compound & symmetry & system & functional & remark & result \\
\hline
La2O3 (0001) (hexagonal, hydroxylated, 10.0 OH/nm²) & - & reaction O-H* + TiCl4 → O-TiCl3* + HCl (first ligand exchange), 1.20 nm² surface cell & HSE06-D3(BJ)//r²SCAN+rVV10 & r2SCAN+rVV10 missed its lab check on barriers; other bonds change too; the path ends above the lowest product, and the step's own rise may be far lower; the products lie above the transition state; the saddle covers only part of the step & overall barrier (largest rise from any state to a later one, desorption included) 2.11 eV \\
bare (110)-oriented GaSb substrate & - & etch step *Ga + *SbH2 + HBr(g) → *Ga-Br + SbH3(g) (HBr turning SbH2 into SbH3; once the site has reacted with 2 HBr), 1.58 nm² surface cell & r²SCAN+rVV10 & not checked against measurements & adsorption energy before reaction (negative if bound) -0.53 eV; reaction energy (from the separated reactants to the separated products) 0.57 eV; reaction energy (from the separated reactants to the separated products, at the best site found) -0.43 eV; reaction energy (from the separated reactants to the adsorbed products, before desorption) -0.19 eV \\
amorphous In-Ga-Zn-O (In:Ga:Zn = 1:3:2) & - & Ga atom (bonded to 4 O; 2.99 Å from the defect) at interstitial H (charge -1; as a hydroxyl; nearest metals Ga at 2.4 Å, Zn at 2.5 Å, In at 2.6 Å, Zn at 2.8 Å and Zn at 2.8 Å) & LAK on r²SCAN geometries & such values missed their lab check; a learned potential made the glass; metals trap two of the electrons, and in HSE06 such forms are almost never as stable as charge +1 & quadrupole coupling C_Q of ⁷¹Ga 18.4 MHz \\
α-cristobalite SiO2(101) with 4.9 single silanols per nm² & - & band of the Si-O stretch of OH bonded to Si (mixed with the motion of the slab's own bonds; 2 modes per cell) at the reacting site before the step O-HfI3* + H2S → O-HfI2(SH)* + HI (earlier: HfI4 binds at O-H and loses I as HI), 1.6 nm² cell & GGA-PBEsol & not checked against measurements & infrared intensity (per cell, field normal to the surface) 16 km/mol \\
low-density a-InGaZnO4 (ρ = 5.53 g/cm³) & - & In atom (with a share of the trapped electrons; neighbours O at 2.12, 2.14, 2.15 and 2.22 Å; nearest metal In at 2.81 Å; 2.49 Å from the defect) at an O vacancy holding one H (charge -1; as H on metal; the missing O was bonded to 3 In and 1 Zn; nearest metals Zn at 2.1 Å, In at 2.3 Å, In at 2.5 Å, In at 2.5 Å and In at 2.8 Å) & HSE06 on r²SCAN geometries & such values missed their lab check, which had only other elements; a learned potential made the glass; it may ionize in a larger cell; metals trap two of the electrons, and in HSE06 such forms are almost never as stable as charge +1 & quadrupole coupling C_Q of ¹¹⁵In 302 MHz; field-gradient asymmetry η 0.55 \\
amorphous In-Zn-O with In:Zn = 1:3 & - & Zn atom (bonded to 4 O at 1.94 to 2.07 Å) (the higher in coupling of 2 such), sample 5, generated by quenching, no defect introduced & r²SCAN with semicore states & such values missed their lab check; a learned potential made the glass & quadrupole coupling C_Q of ⁶⁷Zn 29.4 MHz \\
vitreous La2Hf2O7 & - & reaction La-O + HCl → La-Cl + H-O of one molecule with one La-O bond, one selected 2.41 Å bond with a low TS and a low product, the attacked La bonded to 6 O, the leaving O bonded to 1 Hf and 2 La at 86° and 117° to the bond & r²SCAN+rVV10 & a learned potential made the glass; other bonds change too; the molecule falls apart with no barrier; the attacked bond doesn't fully break; the energy may include a settling of the glass & zero-point correction to the reaction energy (from the free gas and the empty glass) 0.16 eV \\
bare NiAl(110) & - & N atom (in a molecule with no bond to the surface; bonded to 2 C and Ta; N-C 1.45 Å, N-Ta 1.97 Å) of intact adsorbed Ta(NMe2)5, coverage 1.08 per nm² & RPBE ΔSCF on r²SCAN+rVV10 geometries & not checked against measurements; the hole is probably overscreened in this small cell; a charge-transfer final state, so the main line may lie higher & core-level N 1s binding-energy shift (relative to N bonded to 2 C and Ta in gaseous Ta(NMe2)5, 1.45, 1.45 and 1.98 Å from its heavy neighbours, after adding the adsorbate-free surface's work function) 0.16 eV \\
amorphous-phase Ga2O3 & - & O atom (bonded to 3 Ga; 2.90 Å from the defect) at an O vacancy (charge 0; the missing O was bonded to 3 Ga; nearest metals Ga at 1.4 Å, Ga at 1.7 Å, Ga at 2.3 Å, Ga at 3.3 Å and Ga at 3.4 Å) & LAK on r²SCAN geometries & such values missed their lab check; a learned potential made the glass; includes a lasting rearrangement of the glass & quadrupole coupling C_Q of ¹⁷O 5.60 MHz \\
alpha-Al2O3 & R-3c & Ru on Al's site, charge 0, spin 1/2, about C3 symmetry, nucleus: Ru with 6 O at 2.00 to 2.03 Å, part of the defect and with the most spin & DD-PBE0 on HSE06 geometries & transition-metal guests' couplings missed their lab check; the orbital term is left out, and may be large & isotropic ¹⁰¹Ru hyperfine coupling a 84.8 MHz; axial ¹⁰¹Ru hyperfine coupling b (A∥ = a + 2b) -34.2 MHz \\
gas-phase reaction RhH2Cl + H2 → RhH3 + HCl & - & - & collision-limit rate theory on PW6B95-D3(BJ)//ωB97X-D3(BJ) & the same calculation in ωB97M-V missed its lab check on rates; no saddle was found, and the real rate may be far lower & log10 of an upper bound on the rate constant in cm³ molecule⁻¹ s⁻¹ (100 °C, high-pressure limit) -13.0; log10 of an upper bound on the rate constant in cm³ molecule⁻¹ s⁻¹ (200 °C, high-pressure limit) -12.1; log10 of an upper bound on the rate constant in cm³ molecule⁻¹ s⁻¹ (300 °C, high-pressure limit) -11.5; log10 of an upper bound on the rate constant in cm³ molecule⁻¹ s⁻¹ (400 °C, high-pressure limit) -11.1 \\
otherwise unpassivated InN(10-10) surface & - & reaction NH2* → NH* + H* (decomposition of an adsorbed fragment; the group's H moves to a surface N atom that is three or more bonds from its site, and its N atom bonds to a surface In atom that is two bonds from its site) at two bonded surface atoms (In-NH2 and N-H), 1.61 nm² surface cell & transition-state theory on r²SCAN+rVV10 & this method missed its lab check on barriers; the surface rearranged as it relaxed & log10 of the rate constant of crossing the barrier in s⁻¹ (400 °C) 3.2; log10 of the rate constant of crossing the barrier in s⁻¹ (550 °C) 5.0; log10 of the rate constant of crossing the barrier in s⁻¹ (700 °C) 6.2 \\
sinoite (disilicon dinitride oxide) & - & F_O, total magnetization (μB): 1 for q = 0, 0 for q = -1, metastable minimum for q = 0 & r²SCAN & one charge is never the lowest (negative U); it has rearranged away from the named sites; one vibration describes it poorly; such barriers missed their lab check, and real ones can be far lower & classical capture barrier from the configuration-coordinate curves (electron capture at charge 0) 0.00 eV; Marcus capture barrier (electron capture at charge 0) 0.06 eV; Marcus capture barrier (hole capture at charge -1) 0.00 eV \\
gas-phase dissociative electron attachment e⁻ + CoCp(py) → CoCp⁻ + pyridine & - & py: pyridine & PBE0-D3(BJ)//ωB97X-D3(BJ) & not checked against measurements; a structure keeps a stray imaginary mode & thermochemical threshold energy at 0 K 0.69 eV \\
amorphous In-Ga-Zn-O (In:Ga:Zn = 1:3:6) & - & Ga atom (bonded to 4 O at 1.80 to 1.87 Å), sample 8, generated by quenching, no defect introduced & r²SCAN with semicore states & such values missed their lab check; a learned potential made the glass & quadrupole coupling C_Q of ⁷¹Ga 28.7 MHz \\
fifth transition state in the aqueous cleavage of the Si-O bond of SiF3-OAl(OH)3⁻ (a cluster model of a silicate of Al) by water (helped by H3PO4) & - & 3 further explicit waters, etchant at 1 mol/L, associative path; at this point: Si-O breaks & B3LYP-D4/C-PCM & the vibrations don't confirm a saddle & Si-O distance (bond to the leaving group) 3.258 Å; magnitude of the imaginary frequency 30 cm-1 \\
bare (110) face of In0.5Ga0.5As & - & surface In atom (bonded to 3 As, and to F of the adsorbate; 0.4 Å below the adsorbate-free surface's top heavy atom) beside reacted NF3 (split into F2N (on As) and F (on Ga and In)), at a coverage of 0.69/nm² & r²SCAN ΔSCF on r²SCAN+rVV10 geometries & its lab check passed, but had no case like this; the alloy is an ordered stand-in; its calibration, in a metal, may not carry over; other products may be lower & core-level In 3d5/2 binding energy (from the vacuum level of the adsorbate-free surface, calibrated to one measured line) 449.34 eV \\
4H-SiC & P63mc & vanadium (V, which isn't a vacancy) on Si's site next to a vacancy of Si, on the hexagonal site of Si and the quasi-cubic site of Si, net spin 1 μB at charge 0 and 2 μB at charge -1 & HISS & the same atoms are lower as another defect; the spin is unsure; may be a broken-symmetry spin state; such values missed their lab check & emission width at 0 K (electron capture at charge 0) 0.34 eV; emission width at 0 K (hole capture at charge -1) 0.34 eV \\
amorphous In-Ga oxide (In:Ga = 3:1) & - & Ga atom (bonded to 5 O at 1.88 to 2.03 Å), defect-free, quenched sample 7 & LAK on r²SCAN geometries & such values missed their lab check; a learned potential made the glass & quadrupole coupling C_Q of ⁷¹Ga -20.6 MHz \\
hexagonal Ti5Si3 (pentatitanium trisilicide) & P63/mcm & Mn5Si3-type, uniaxial tension along [10-10], other stress components relaxed & RPBE & - & true tensile stress (at 15% tensile strain) 23.1 GPa; true tensile stress (at 17.5% tensile strain) 24.8 GPa \\
Bi_6 cluster on uncovered β-Si3N4(0001) & - & unreacted with the surface & HSE06+D3(BJ)//r²SCAN+rVV10 & the same calculation in r2SCAN+rVV10 missed its lab check; a larger cell may hold a lower, longer shape; the surface is metastable, as it has a lower form & energy of the heaped or upright form less the flat-lying form 1.81 eV \\
S-deficient monolayer MoS2 lacking one in 16 of the top-layer S atoms & - & etch step ClF3(g) → ClF2 (near the surface, with no covalent bond to it) + F (on 3 Mo), where the ClF2 is held as an anion (ClF3 breaking its Cl-F bond), 1.40 nm² surface cell & rev-vdW-DF2//r²SCAN+rVV10 & not checked against measurements & adsorption energy before reaction (negative if bound) -0.46 eV; reaction energy (from the separated reactants to the product) -3.94 eV \\
CH3CH2I(ads) → CH3CHI(ads) + H(ads) on Mo(110) at a N(CH3)2 precoverage of 4.5 nm⁻² & - & surface cell area 1.12 nm² & r²SCAN+rVV10//rev-vdW-DF2 & the same calculation in rev-vdW-DF2 missed its lab check on clean surfaces' barriers; the layer rearranges into a higher form than its reference, and a lower one may exist; the clean surface's value is doubtful; a reactant or product has no intact minimum; further bonds break past the saddle & energy of the transition state less that on the clean surface, both relative to the gas 2.41 eV \\
clean (-111) facet of m-ZrO2 & - & ligand transfer O* + PCl3 → O-PCl2* + Cl*, which hands Cl to a top Zr atom (originally bonded to 6 O), 1.33 nm² surface cell & r²SCAN+rVV10 & not checked against measurements; other bonds change too & reaction energy (from the separated reactants to the product) -2.92 eV \\
cubic Al3Sc (scandium trialuminide) & Pm-3m & freestanding nanowire (growth direction [100], diameter 2.53 nm), 120-atom Al90Sc30 repeat unit, axial transport at 300 K & r²SCAN & not checked against measurements & ballistic conductance 23.4 G₀; ballistic conductance per cross-sectional area 0.362 ×10¹⁵ S/m²; ratio to the bulk's ballistic conductance per area 0.622; ratio to the bulk's conductivity (at the same constant relaxation time) 0.368 \\
inverse spinel zinc orthostannate & P4122 & Ir_Sn, atoms exchanged with reservoirs of the pure elements & HSE & a hybrid suits this metal reservoir poorly; not checked against measurements & formation energy with Fermi level in mid gap 3.02 eV; most stable charge with Fermi level in mid gap 0.00 e; formation energy with Fermi level at valence band top (charge +2) 0.90 eV; formation energy with Fermi level at valence band top (charge +1) 1.49 eV; formation energy with Fermi level at valence band top (charge 0) 3.02 eV; formation energy with Fermi level at valence band top (charge -1) 5.88 eV \\
α-AlF3(01-12) with one added AlF3 unit & - & reaction Al(CF3COO)3* → Al(CF3COO)3(g) at the added Al atom (originally bonded to 5 F), 1.92 nm² cell & r²SCAN+rVV10 & not checked against measurements; a state may be metastable & desorption energy of the etch product 4.52 eV \\
amorphous In-Ga-Zn oxide (In:Ga:Zn = 5:1:6) & - & hydroxyl's O at an O vacancy holding two H (charge +2) & LAK on r²SCAN geometries & such values missed their lab check; a learned potential made the glass; some sites include a lasting rearrangement of the glass & size of the quadrupole coupling C_Q of ¹⁷O (mean over 7 sites) 4.73 MHz; size of the quadrupole coupling C_Q of ¹⁷O (lowest of 7 sites) 3.04 MHz; size of the quadrupole coupling C_Q of ¹⁷O (highest of 7 sites) 6.65 MHz; scatter (1σ) of the size of the quadrupole coupling C_Q of ¹⁷O (over 7 sites) 1.38 MHz \\
pristine Al(111) & - & ordered monolayer of the thiol C12H23F3S (R-SH → RS* + ½ H2, R = 12,12,12-trifluorododecyl), packing density 3.63 molecules/nm², 1 per supercell & BEEF-vdW on rev-vdW-DF2 geometries & not checked against measurements; a thicker slab binds a little more weakly & reaction energy per molecule (from the uncoated surface and the gas, negative if favourable) -1.99 eV \\
O vacancy near the interface of SiO2 on Si0.5Ge0.5(001) strained to Si & - & 0.9 Å into the Si0.5Ge0.5 from interface 1, total charge 0, reaction: Si-Si + HCl → Si-Cl + H-Si & HISS & one path at one site in one model; not checked against measurements & energy of the initial state relative to the neutral site alone and HCl in the gas 0.70 eV; energy of the transition state relative to the neutral site alone and HCl in the gas 1.44 eV; energy of the final state relative to the neutral site alone and HCl in the gas -0.70 eV \\
hydroxylated (0001) surface of wurtzite ZnO with 5.6 bridging OH groups per nm² & - & O atom (in C2H5OZn; bonded to C and Zn) of the adsorbed product of the step O-ZnEt* + N2O → O-Zn(OEt)* + N2 (earlier: ZnEt2 binds at O-H and loses Et as C2H6), at a coverage of 0.92/nm² & PBEsol ΔSCF on r²SCAN+rVV10 geometries & its lab check passed, but had no case like this; the slab has an unscreened polarization field; the slab's own field lowers the top's lines by roughly 0.2 eV against the substrate's; the product may have lower forms & core-level O 1s binding energy (from the vacuum level of the adsorbate-free surface, calibrated to one measured line) 533.86 eV; core-level O 1s binding-energy shift (relative to the substrate's own line) 0.33 eV \\
hexagonal Ru (ruthenium) & P63/mmc & Al_Ru-B_i pair, 2.10 Å pair in a 96-site cell, 2 host atoms common to both first shells, B–Ru coordination number 5 & PBEsol on rescaled r²SCAN geometries & not checked against measurements; the interaction reaches far, so further shells and periodic images may matter; may not be converged with the k-mesh & binding energy (positive if they attract) -0.047 eV \\